Within r²SCAN+rVV10, the reaction Si-O + NH3 → Si-NH2 + H-O of one molecule with one Si-O bond in amorphous SiOₓ with x = 1.5 (modelled as Si44O66) (at one 1.61 Å bond picked as typical, with the attacked Si bonded to 4 O, and the leaving O to 2 Si at an angle of 165° to the bond, in the product) (remark: the glass is a bond-switching model; other bonds change too) is found to have a Bader atomic charge Q of the attacked silicon centre of 3.22 e, an atoms-in-molecules (AIM) net charge of the leaving oxygen of -1.47 e, a net atomic charge of the molecule's N from Bader analysis of -1.67 e and an AIM charge on the hydrogen atom being transferred of 0.65 e. Within r²SCAN+rVV10, the reaction Si-N + HCl → Si-Cl + H-N of one molecule with one Si-N bond in amorphous Si₅₂N₅₆H₁₆ (a model of Si-rich SiN:H at 13 at.% H concentration) (activated complex, typical bond of 1.75 Å, Si bonded to 1 H and 3 N, leaving N to 3 Si at 108° and 133° to it) (remark: the glass is a bond-switching model; the highest of 2 saddles) is found to have a Bader atomic charge Q of the attacked silicon centre of 2.97 e, an atoms-in-molecules (AIM) net charge of the leaving nitrogen of -2.10 e, a net atomic charge of the molecule's Cl from Bader analysis of -0.59 e and an AIM charge on the hydrogen atom being transferred of 0.41 e.